Simulation summary

HSE06 run on monoclinic HfO2 in P21/c, C on O's site next to In on Hf's site, charge 0, spin 1/2, on the O site with 3 Hf at a mean 2.08 Å, about C1 symmetry, nucleus: O with 3 Hf at 2.13 to 2.18 Å and 1 In at 2.42 Å, 2.87 Å from the atom with the most spin finished: smallest-magnitude principal value of the ¹⁷O hyperfine tensor = -2.56 MHz, ¹⁷O HFC principal value A_ii (second largest in magnitude) = -2.80 MHz, ¹⁷O principal hyperfine coupling constant (largest in magnitude) = -10.7 MHz, core correction A_1c to the ¹⁷O Fermi-contact hyperfine coupling = 1.89 MHz